Simulation summary

r2SCAN gives SnAuAg3 in No. 8 (remark: doubtful) an enthalpy of mixing ΔH_mix from the I4/m end members Ag4Sn and Au4Sn of -38.60 meV per atom.